{"formula": "gas-phase ion-pair formation e⁻ + CrO2Me2 → Cr(O)Me2⁺ + O⁻ + e⁻", "xc": "B2GP-PLYP-D3(BJ)//ωB97X-D3(BJ)", "remark": "not checked against measurements; the double hybrid and the other functionals disagree; spin-contaminated", "thermodynamic threshold energy at 0 K [eV]": 13.55}
{"formula": "gas-phase dissociative ionization e⁻ + GaMe2(OMe) → GaMe(OMe)⁺ + CH3 + 2 e⁻", "xc": "PBE0-D3(BJ)//ωB97X-D3(BJ)", "remark": "not checked against measurements", "thermodynamic threshold energy at 0 K [eV]": 9.67}
{"formula": "the gas-phase ion-pair formation e⁻ + HfF(NH3) → HfF⁻ + NH3⁺ + e⁻", "xc": "ωB97M-V//ωB97X-D3(BJ)", "remark": "not checked against measurements", "thermodynamic threshold energy at 0 K [eV]": 10.98}
{"formula": "H⁻ + TaHCl₂⁺ ion-pair channel of gas-phase TaH₂Cl₂ under electron impact", "xc": "r2SCAN-D4//ωB97X-D3(BJ)", "remark": "not checked against measurements", "thermodynamic threshold energy at 0 K [eV]": 10.02}
{"formula": "gas-phase dissociative electron attachment e⁻ + MoCl2(PMe3) → MoCl2⁻ + PMe3", "xc": "ωB97M-V//ωB97X-D3(BJ)", "remark": "not checked against measurements", "thermodynamic threshold energy at 0 K [eV]": -0.57}
{"formula": "electron-attachment-induced fragmentation of gaseous In(NCO) into NCO⁻ and a neutral indium atom", "xc": "r2SCAN-D4//ωB97X-D3(BJ)", "remark": "not checked against measurements", "thermodynamic threshold energy at 0 K [eV]": 0.75}
{"formula": "TaH⁻ formation by electron attachment to gas-phase Ta(O)H with loss of a neutral oxygen atom", "xc": "PBE0-D3(BJ)//ωB97X-D3(BJ)", "remark": "not checked against measurements; a ground state's spin is unsure", "thermodynamic threshold energy at 0 K [eV]": 7.22}
{"formula": "reaction SnH₂(OH)₂(g) + e⁻ → SnH₂(OH)⁺(g) + OH(g) + 2e⁻", "xc": "r2SCAN-D4//ωB97X-D3(BJ)", "remark": "not checked against measurements", "thermodynamic threshold energy at 0 K [eV]": 11.36}
{"formula": "gas-phase dissociative electron attachment e⁻ + Zr(CF3)(OMe)3 → Zr(CF3)(OMe)2 + OCH3⁻", "xc": "B2GP-PLYP-D3(BJ)//ωB97X-D3(BJ)", "remark": "not checked against measurements", "thermodynamic threshold energy at 0 K [eV]": 3.55}
{"formula": "gas-phase dissociative ionization e⁻ + RhCp(CO)(PF3) → Rh(CO)(PF3)⁺ + Cp + 2 e⁻", "xc": "B2GP-PLYP-D3(BJ)//ωB97X-D3(BJ)", "remark": "not checked against measurements", "thermodynamic threshold energy at 0 K [eV]": 11.90}
{"formula": "dissociative ionization of gas-phase CClBr by electron impact to give CCl⁺ + Br + 2e⁻", "xc": "ωB97M-V//ωB97X-D3(BJ)", "thermodynamic threshold energy at 0 K [eV]": 11.35}
{"formula": "gas-phase dissociative ionization e⁻ + BH2Me → BHMe⁺ + H + 2 e⁻", "xc": "ωB97M-V//ωB97X-D3(BJ)", "remark": "not checked against measurements", "thermodynamic threshold energy at 0 K [eV]": 11.31}
{"formula": "ReOF₃⁻ formation by electron attachment to gas-phase ReO₂F₃ with loss of a neutral oxygen atom", "xc": "B2GP-PLYP-D3(BJ)//ωB97X-D3(BJ)", "remark": "not checked against measurements", "thermodynamic threshold energy at 0 K [eV]": 3.06}
{"formula": "the gas-phase dissociative electron attachment e⁻ + BCl2(NCO) → BCl2⁻ + NCO", "xc": "PBE0-D3(BJ)//ωB97X-D3(BJ)", "remark": "not checked against measurements", "thermodynamic threshold energy at 0 K [eV]": 4.46}
{"formula": "the gas-phase dissociative ionization e⁻ + GeCp2 → GeCp⁺ + Cp + 2 e⁻", "xc": "ωB97M-V//ωB97X-D3(BJ)", "remark": "not checked against measurements", "thermodynamic threshold energy at 0 K [eV]": 7.72}
{"formula": "the gas-phase dissociative electron attachment e⁻ + Zr(vinyl)4 → Zr(vinyl)3⁻ (rearranged) + C2H3", "xc": "PBE0-D3(BJ)//ωB97X-D3(BJ)", "remark": "not checked against measurements; a ground state's spin is unsure", "thermodynamic threshold energy at 0 K [eV]": 2.71}
{"formula": "gas-phase dissociative electron attachment e⁻ + InMeCl → InMe + Cl⁻", "xc": "r2SCAN-D4//ωB97X-D3(BJ)", "remark": "not checked against measurements", "thermodynamic threshold energy at 0 K [eV]": -0.59}
{"formula": "electron-attachment-induced cleavage of vapor-phase BF(NH₃) into neutral B(NH₃) and the atomic fluorine anion", "xc": "r2SCAN-D4//ωB97X-D3(BJ)", "remark": "not checked against measurements", "thermodynamic threshold energy at 0 K [eV]": 3.77}
{"formula": "capture of a free electron by vapor-phase ZnCl₂(AsH₃) with dissociation to ZnCl₂⁻ + AsH₃", "xc": "r2SCAN-D4//ωB97X-D3(BJ)", "remark": "not checked against measurements", "thermodynamic threshold energy at 0 K [eV]": -0.87}
{"formula": "the gas-phase ion-pair formation e⁻ + HfCl3(Me-amd) → HfCl2(Me-amd)⁺ + Cl⁻ + e⁻", "case": "Me-amd: N,N'-dimethylacetamidinato", "xc": "PBE0-D3(BJ)//ωB97X-D3(BJ)", "remark": "not checked against measurements", "thermodynamic threshold energy at 0 K [eV]": 7.04}
{"formula": "the gas-phase dissociative ionization e⁻ + BH(CO) → BH + CO⁺ + 2 e⁻", "xc": "ωB97M-V//ωB97X-D3(BJ)", "remark": "not checked against measurements; unsure, as CCSD(T) disagrees", "thermodynamic threshold energy at 0 K [eV]": 16.14}
{"formula": "H⁻ + SnH₂Cl⁺ ion-pair channel of gas-phase SnH₃Cl under electron impact", "xc": "ωB97M-V//ωB97X-D3(BJ)", "remark": "not checked against measurements", "thermodynamic threshold energy at 0 K [eV]": 10.20}
{"formula": "the gas-phase dissociative electron attachment e⁻ + HfI(NMe2)2 → HfI(NMe2) + NMe2⁻", "xc": "PBE0-D3(BJ)//ωB97X-D3(BJ)", "remark": "not checked against measurements", "thermodynamic threshold energy at 0 K [eV]": 3.58}
{"formula": "the gas-phase dissociative electron attachment e⁻ + Mo(PhEt) → Mo⁻ + PhEt", "case": "PhEt: ethylbenzene", "xc": "ωB97M-V//ωB97X-D3(BJ)", "remark": "not checked against measurements", "thermodynamic threshold energy at 0 K [eV]": 0.61}